Simulation summary

Calculations on Ba2TaAs3 (space group Cmcm) with r2SCAN+rVV10 yield a σ_abs/V for a small spherical nanoparticle in water at λ = 400–700 nm of 9.4 μm²/μm³ and a σ_abs/V for a small spherical nanoparticle in water at λ = 700–1350 nm of 3.6 μm²/μm³.

Calculations on YPd2Au8 (space group C2/m, no. 12) with r2SCAN yield a lightness (L*) of 79, a CIELAB a* (+ red, − green) of 2, a b* (CIELAB color) of 6 and a C* value in CIELAB color space of 6.

Calculations on SrMnAuP (space group P4/nmm) with r2SCAN yield a 3d orbital population per Mn atom (occupied states) of 5.6, a mean energy of the filled manganese 3d states measured from the Fermi level of -3.70 eV, a 5d orbital population per Au atom (occupied states) of 9.8, a mean energy of the filled gold 5d states measured from the Fermi level of -4.63 eV, a 3p orbital population per P atom (occupied states) of 4.5 and a mean energy of the filled phosphorus 3p states measured from the Fermi level of -3.92 eV.

With r2SCAN, we obtain for RhOsO4 (space group Cmmm, no. 65) (remark: With all its spins parallel, the crystal lies 7.7 meV per spin above this order in r2SCAN, which is far less than in the model. So its spins don't follow the model, and none of these values can be relied on) a TCW of -55 K.